Within r2SCAN+rVV10, CsMgCl3 [P63/mmc, No. 194] is found to have a Cs 5p PDOS per atom integrated over occupied states of 6.0, a centre of gravity of the occupied Cs 5p states with respect to the top of the valence band of -5.84 eV, a Cl 3p PDOS per atom integrated over occupied states of 5.8 and a centre of gravity of the occupied Cl 3p states with respect to the top of the valence band of -1.25 eV.
Within DFT-r2SCAN, Hf2PdCu3Al2 [P-4m2, No. 115] is found to have an Al 3p PDOS per atom integrated over occupied states of 2.7 and an occupied Al 3p band centre relative to EF of -3.46 eV.
Na2BaSi2O6 [P21, No. 4] was studied in DFT-r2SCAN, where its Ba 5p PDOS per atom integrated over occupied states equals 5.9, its centre of gravity of the occupied Ba 5p states with respect to the top of the valence band equals -10.06 eV, its Si 3p PDOS per atom integrated over occupied states equals 0.9, its centre of gravity of the occupied Si 3p states with respect to the top of the valence band equals -3.81 eV, its O 2p PDOS per atom integrated over occupied states equals 5.2 and its centre of gravity of the occupied O 2p states with respect to the top of the valence band equals -2.01 eV.
Within r2SCAN+U, YMnFeO5 [Pbam, No. 55] is found to have an O 2p PDOS per atom integrated over occupied states of 5.0 and a centre of gravity of the occupied O 2p states with respect to the top of the valence band of -3.28 eV.
Within DFT-r2SCAN, TiV5Ru6 [Immm, No. 71] is found to have a Ti 3d PDOS per atom integrated over occupied states of 2.8, an occupied Ti 3d band centre relative to EF of -3.16 eV, a V 3d PDOS per atom integrated over occupied states of 3.8, an occupied V 3d band centre relative to EF of -2.69 eV, a Ru 4d PDOS per atom integrated over occupied states of 7.3 and an occupied Ru 4d band centre relative to EF of -3.53 eV.
Within r2SCAN+rVV10, La4As3Se [P2/c, No. 13] is found to have a La 5d PDOS per atom integrated over occupied states of 1.9, a La 4f PDOS per atom integrated over occupied states of 0.2, an occupied La 4f band centre relative to EF of -2.17 eV, an As 4s PDOS per atom integrated over occupied states of 1.5, an occupied As 4s band centre relative to EF of -10.36 eV and an As 4p PDOS per atom integrated over occupied states of 3.8.
Na2TiSb2S6 [C2/m, No. 12] was studied in DFT-r2SCAN, where its Ti 3d PDOS per atom integrated over occupied states equals 2.6, its centre of gravity of the occupied Ti 3d states with respect to the top of the valence band equals -3.18 eV, its Sb 5s PDOS per atom integrated over occupied states equals 1.9, its centre of gravity of the occupied Sb 5s states with respect to the top of the valence band equals -8.58 eV, its Sb 5p PDOS per atom integrated over occupied states equals 2.3 and its S 3p PDOS per atom integrated over occupied states equals 4.8.
Ba3La2Cr2Ti3O15 [Cmmm, No. 65] was studied in r2SCAN+U, where its Ba 5p PDOS per atom integrated over occupied states equals 5.9, its centre of gravity of the occupied Ba 5p states with respect to the top of the valence band equals -11.01 eV, its La 5d PDOS per atom integrated over occupied states equals 1.1, its centre of gravity of the occupied La 5d states with respect to the top of the valence band equals -3.42 eV, its La 4f PDOS per atom integrated over occupied states equals 0.2 and its centre of gravity of the occupied La 4f states with respect to the top of the valence band equals -2.38 eV.
Within r2SCAN+rVV10, C6H8N12Zn [P-1, No. 2] is found to have a H 1s PDOS per atom integrated over occupied states of 0.7 and a centre of gravity of the occupied H 1s states with respect to the top of the valence band of -7.07 eV.
Within DFT-r2SCAN, Pu5Ir3 [I4/mcm] is found to have a Pu 6d PDOS per atom integrated over occupied states of 2.3, an occupied Pu 6d band centre relative to EF of -2.65 eV, a Pu 5f PDOS per atom integrated over occupied states of 5.3, an occupied Pu 5f band centre relative to EF of -1.22 eV, an Ir 5d PDOS per atom integrated over occupied states of 7.8 and an occupied Ir 5d band centre relative to EF of -2.93 eV.
Cs2Rb2TeSe [P4mm] was studied in r2SCAN+rVV10, where its Cs 5p PDOS per atom integrated over occupied states equals 6.0, its centre of gravity of the occupied Cs 5p states with respect to the top of the valence band equals -8.49 eV, its Rb 4p PDOS per atom integrated over occupied states equals 6.0, its centre of gravity of the occupied Rb 4p states with respect to the top of the valence band equals -10.90 eV, its Te 5s PDOS per atom integrated over occupied states equals 1.8 and its centre of gravity of the occupied Te 5s states with respect to the top of the valence band equals -8.75 eV.
Within DFT-r2SCAN, TiRh4Zn2In [P4/mmm] is found to have a Ti 3d PDOS per atom integrated over occupied states of 2.7, an occupied Ti 3d band centre relative to EF of -2.70 eV, a Rh 4d PDOS per atom integrated over occupied states of 8.5, an occupied Rh 4d band centre relative to EF of -2.52 eV, a Zn 3d PDOS per atom integrated over occupied states of 10 and an occupied Zn 3d band centre relative to EF of -7.07 eV.
Within DFT-r2SCAN, ordered Y3Mg1.5Zn0.5 [P21/m, No. 11] is found to have an Y 4d PDOS per atom integrated over occupied states of 2.3, an occupied Y 4d band centre relative to EF of -1.10 eV, a Zn 3d PDOS per atom integrated over occupied states of 9.9 and an occupied Zn 3d band centre relative to EF of -7.07 eV.
Within DFT-r2SCAN, pyrite-type RhSe2 is found to have a Rh 4d PDOS per atom integrated over occupied states of 8.1, an occupied Rh 4d band centre relative to EF of -3.33 eV, a Se 4p PDOS per atom integrated over occupied states of 4.1 and an occupied Se 4p band centre relative to EF of -4.92 eV.
Within DFT-r2SCAN, Zr3NiPt2Zn3 [P-62m, No. 189] is found to have a Zr 4d PDOS per atom integrated over occupied states of 3.2, an occupied Zr 4d band centre relative to EF of -2.53 eV, a Ni 3d PDOS per atom integrated over occupied states of 9.0, an occupied Ni 3d band centre relative to EF of -1.85 eV, a Pt 5d PDOS per atom integrated over occupied states of 8.9 and an occupied Pt 5d band centre relative to EF of -4.16 eV.
Y3Au2In2 [Cmmm, No. 65] was studied in DFT-r2SCAN, where its Y 4d PDOS per atom integrated over occupied states equals 2.1, its occupied Y 4d band centre relative to EF equals -2.21 eV, its Au 5d PDOS per atom integrated over occupied states equals 9.6, its occupied Au 5d band centre relative to EF equals -5.15 eV, its In 5s PDOS per atom integrated over occupied states equals 1.2 and its occupied In 5s band centre relative to EF equals -5.65 eV.
Within DFT-r2SCAN, La3Co3Sb [P21/m, No. 11] is found to have a La 5d PDOS per atom integrated over occupied states of 2.3, an occupied La 5d band centre relative to EF of -1.77 eV, a La 4f PDOS per atom integrated over occupied states of 0.2, an occupied La 4f band centre relative to EF of -1.34 eV, a Co 3d PDOS per atom integrated over occupied states of 7.7 and an occupied Co 3d band centre relative to EF of -2.44 eV.
Within r2SCAN+rVV10, La4PdTe3 [P2/c, No. 13] is found to have a Te 5s PDOS per atom integrated over occupied states of 1.6, an occupied Te 5s band centre relative to EF of -11.96 eV, a Te 5p PDOS per atom integrated over occupied states of 4.4 and an occupied Te 5p band centre relative to EF of -3.71 eV.
Within DFT-r2SCAN, Zr2V3Mn [R-3m] is found to have a Zr 4d PDOS per atom integrated over occupied states of 3.2, an occupied Zr 4d band centre relative to EF of -1.39 eV, a V 3d PDOS per atom integrated over occupied states of 3.9, an occupied V 3d band centre relative to EF of -1.38 eV, a Mn 3d PDOS per atom integrated over occupied states of 5.7 and an occupied Mn 3d band centre relative to EF of -2.30 eV.
Within DFT-r2SCAN, BaBi2B4O10 [P21/c, No. 14] is found to have a Ba 5p PDOS per atom integrated over occupied states of 5.9, a centre of gravity of the occupied Ba 5p states with respect to the top of the valence band of -10.53 eV, a Bi 6s PDOS per atom integrated over occupied states of 1.8, a centre of gravity of the occupied Bi 6s states with respect to the top of the valence band of -8.05 eV, a Bi 6p PDOS per atom integrated over occupied states of 1.4 and a centre of gravity of the occupied Bi 6p states with respect to the top of the valence band of -3.56 eV.
YbHAt [P4/nmm, No. 129] was studied in r2SCAN+rVV10, where its At 6p PDOS per atom integrated over occupied states equals 5.1 and its centre of gravity of the occupied At 6p states with respect to the top of the valence band equals -4.17 eV.
Na2Mn(CO3)2 [R-3, No. 148] was studied in r2SCAN+U, where its Mn 3d PDOS per atom integrated over occupied states equals 5.2, its centre of gravity of the occupied Mn 3d states with respect to the top of the valence band equals -2.06 eV, its C 2p PDOS per atom integrated over occupied states equals 1.4, its centre of gravity of the occupied C 2p states with respect to the top of the valence band equals -6.91 eV, its O 2p PDOS per atom integrated over occupied states equals 4.9 and its centre of gravity of the occupied O 2p states with respect to the top of the valence band equals -4.04 eV.
Within DFT-r2SCAN, Sr7Y6F31 [R3, No. 146] is found to have an Y 4d PDOS per atom integrated over occupied states of 1.0, a centre of gravity of the occupied Y 4d states with respect to the top of the valence band of -8.55 eV, a F 2p PDOS per atom integrated over occupied states of 5.7 and a centre of gravity of the occupied F 2p states with respect to the top of the valence band of -7.91 eV.
Cr2CoB2 [P4/mbm, No. 127] was studied in DFT-r2SCAN, where its Cr 3d PDOS per atom integrated over occupied states equals 5.1, its occupied Cr 3d band centre relative to EF equals -2.79 eV, its Co 3d PDOS per atom integrated over occupied states equals 7.7, its occupied Co 3d band centre relative to EF equals -3.04 eV, its B 2p PDOS per atom integrated over occupied states equals 2.6 and its occupied B 2p band centre relative to EF equals -4.79 eV.